With DD-r2SCAN, we obtain for As_O in c-indium oxide (most favourable atomic arrangement for each defect charge) (remark: not checked against measurements) a lowest of the three principal elastic dipole components, charge +1, Fermi level pinned to the VBM (positive = lattice dilation) of 11.7 eV, a second-largest principal value of the elastic dipole tensor P_ij at q = +1 with the Fermi level at the valence band edge (positive sign for expansion) of 18.3 eV and a highest principal component of the elastic dipole tensor, P_max (charge state +1, Fermi level at the valence band maximum, positive for expansion of the host) of 31.1 eV.

With transition-state theory on r2SCAN+rVV10, we obtain for the reaction C3H7Cl2Si* + H2O → C3H8Cl2OSi + H* at a full inhibitor layer of trichloro(propyl)silane (bound by Si(nPr)Cl3 + H* → SiC3H7Cl2* + HCl; 2.6 per nm²) on amorphous Si3N4 with 4.3 NH2 and 4.3 NH per nm² (1.16 nm² cell, gas at 10 Pa) (remark: this method missed its lab check on layers' densities and losses; a higher saddle may lie on the way; its edge-sharing tetrahedra may be unusually reactive; one patch of a glass that a learned potential made; the slab has a lower form) an Arrhenius activation energy of the reaction from the adsorbed state at 250 °C of 1.03 eV, a log10(ν / s⁻¹) of the reaction out of the adsorbed state at 250 °C of 11.2, a lg(k/s⁻¹) for the reaction starting from the adsorbed state, 250 °C of 1.2, a lg(k_rev/s⁻¹), T = 250 °C of -1.3 and a decadic logarithm of the reaction probability per incident molecule at 250 °C of -11.2.

With B2GP-PLYP-D3(BJ)//ωB97X-D3(BJ), we obtain for the gas-phase ion-pair formation e⁻ + Rh(acac)(C2H4)2 → Rh(acac)(C2H4)⁻ + C2H4⁺ + e⁻ (acac: acetylacetonato) (remark: not checked against measurements) a reaction threshold energy from thermochemistry at 0 K of 11.29 eV.

With HISS, we obtain for an O vacancy with added NH near the interface of amorphous HfO2 on amorphous InGaZn4O7 (d_int = 0.6 Å (in a-InGaZn4O7, from interface #1)) (remark: one site in one model; a nearby site is lower; a lower state of another sort isn't counted; includes a wider rearrangement of the stack; a lower structure may be missing; the passivant doesn't stay bonded at the defect; not checked against measurements) a reaction energy for passivation with N2 and H2 molecules as sources and sinks of atoms (negative if exothermic), E_F at mid-gap of amorphous InGaZn4O7 of 0.61 eV and an E_pass for NH3 passivation with H2 evolution, negative if exothermic, E_F = midgap of amorphous InGaZn4O7 of 1.84 eV.

Calculations on the initial uptake of MoOCl4 after the inhibitor acetylacetone (enol) (100 Pa; a layer with a one-molecule gap in each cell wherever it stays) on bare Mo(110) versus amorphous SiO2 with 4.1 OH per nm² (precursor at 10 Pa) with transition-state theory on optB88-vdW//r2SCAN+rVV10 (no better than guessing on published processes) (remark: r2SCAN+rVV10 missed its lab check on sticking probabilities; first steps on ideal surfaces, not a film's selectivity; one patch of a glass that a learned potential made; the slab has a lower form; this approach missed its lab check on selectivity; uptake on Mo(110) may be too high) yield a log10 uptake rate on Mo(110) minus log10 uptake rate on SiO2 at 250 °C of 1.1, a log10 uptake rate on Mo(110) minus log10 uptake rate on SiO2 at 400 °C of 1.9 and a log10 uptake rate on Mo(110) minus log10 uptake rate on SiO2 at 550 °C of 2.4.

Calculations on the short-circuited Cu(111)/Pca2_1-HfO2(001)/Cu(111) heterostructure (MFM stack with abrupt interfaces, single-domain FE of 8 cation layers, FCC copper strained to the FE lattice, P counted from nonpolar cubic fluorite) with r2SCAN+rVV10 (remark: not checked against measurements; the electrode is strained by up to 5.3%) yield an out-of-plane polarization at the film center normalized to the bulk value of 108 %.

Calculations on the band of the bend of OH bonded to Si (the higher in wavenumber of 2 such; one mode per cell) at the reacting site before the step O-H* + O-SiH3* → (O)2SiH2* + H2 (earlier: SiH3(NiPr2) binds at O-H and loses NiPr2 as HNiPr2) on amorphous SiO2 with 4.1 OH/nm² (cell area 1.5 nm²) with PBEsol (remark: not checked against measurements; one small patch, and a learned potential made the glass; rough, from few k-points) yield an I_IR per cell (in-plane, x + y) of 170 km/mol.

With vdW-DF2, we obtain for pyridine adsorbed on bare TiN(111), ending in Ti (coverage 1.08 per nm², intact) a shortest N_ads–Ti_surf bond distance of 2.18 angstrom.

Calculations on Sb-substituted wurtzite AlN (4.17% cation-site substitution) (zero stress, one Al46Sb2N48 special quasirandom structure (SQS)) with PBEsol (remark: not checked against measurements) yield a lattice parameter a of 3.128 angstrom and a unit-cell edge c of 5.054 angstrom.

Calculations on the reaction Ni(acac)* → Ni* + acac* on Al/Ni-terminated NiAl(110) precovered with 6.4 O per nm² (0.94 nm² cell, acac: acetylacetonate) with harmonic transition-state theory on optB88-vdW//rev-vdW-DF2 (remark: the same calculation in rev-vdW-DF2 missed its lab check on clean surfaces' barriers; the surface itself rearranges; the saddle has no imaginary mode on a rigid slab; the search may have missed a lower arrangement of the layer) yield a log10(k_f/s⁻¹) at 200 °C of 5.7, a log10(k_f/s⁻¹) at 300 °C of 6.8 and a log10(k_f/s⁻¹) at 400 °C of 7.6.

Calculations on an isolated pair of neutral Al and Sn atoms (lowest electronic state found, spin-unrestricted) with scalar-relativistic r2SCAN yield a ⟨S²⟩ value at R = 2 Å of 0.78, a ⟨S²⟩ value at R = 2.2 Å of 3.75 and a ⟨S²⟩ value at R = 2.4 Å of 3.75.

Calculations on the aqueous cleavage of the Si-N bond of Si(NHSiH3)F2-NHSiH3 (a cluster model of silicon nitride) by HF2⁻ (3 further explicit waters, etchant at 1 mol/L, an alternative to the lowest path found, associative path) with LC-ωPBE-D3(BJ)/SMD//B3LYP-D4 (remark: this method missed its lab check; ωB97M-V's Si-N barriers are far below those from measured etch rates) yield a Gibbs free energy barrier at 25 °C (largest rise from the reactants or any preceding minimum) of 35.4 kJ/mol.

Calculations on the N_O–V_O complex in monoclinic zirconia (most favourable atomic arrangement for each defect charge) with HSE06 (remark: not checked against measurements) yield a relaxation volume in charge state +1 with the Fermi level at the valence band maximum of 0.7 Å^3, an Ω_rel for q = +1 with E_F at the conduction-band minimum of 0.1 Å^3, a dΔE_f/dε for (001) in-plane biaxial strain (positive in tension), q = +1, ε_F = 0 at the VBM of 26 meV/% and a formation energy strain slope, uniaxial tension ∥ [100], q = +1, E_F − E_VBM = 0 of 15 meV/%.

Calculations on a 5-layer stack of MoS2 in AbA BcB CaC BcB AbA stacking (site letters run upward through the stack, cations lowercase and anions uppercase) with LDA (remark: not checked against measurements) yield an avg. ESP at layer 2 atoms minus avg. ESP at layer 1 atoms (bottom-up numbering) of -68.8 mV, an avg. ESP at layer 3 atoms minus avg. ESP at layer 2 atoms (bottom-up numbering) of -80.4 mV, an avg. ESP at layer 4 atoms minus avg. ESP at layer 3 atoms (bottom-up numbering) of 80.4 mV and an avg. ESP at layer 5 atoms minus avg. ESP at layer 4 atoms (bottom-up numbering) of 68.8 mV.

With BEEF-vdW + harmonic transition-state theory on rescaled rev-vdW-DF2 geometries and vibrations, we obtain for inward diffusion of O at the Si-terminated C54-TiSi2(111) surface (axes a < b < c, the most weakly bound atom of an adsorbed layer of 10.3 O atoms/nm² (7 per cell), with the others left on the surface, from its most stable site up to 2.15 Å deep to that 2.15 to 4.3 Å deep) (remark: not checked against measurements; the clean surface is partly reconstructed; metastable, as a structure with another adatom moved lies lower; rough, as the saddle is mainly a motion of other atoms) a common logarithm of the first-order rate constant (s⁻¹) at 200 °C of -6.9, a common logarithm of the first-order rate constant (s⁻¹) at 300 °C of -3.4 and a common logarithm of the first-order rate constant (s⁻¹) at 400 °C of -1.0.

Calculations on a surface Ru atom (bonded to 9 Ru, and to O of the adsorbate; level with the adsorbate-free surface's top heavy atom; one of 3 alike) beside the adsorbed product of the step H2O → OH* + H* (H2O dissociates at a bond to H) on bare Ru(0001) slab (adsorbed at an areal density of 0.99/nm²) with RPBE ΔSCF on r2SCAN+rVV10 geometries (remark: the product may have lower forms) yield a Ru 3d5/2 binding energy (referenced to the Fermi level, calibrated to one measured line) of 279.79 eV and an E_B(Ru 3d5/2) − E_B(substrate Ru 3d5/2) of -0.20 eV.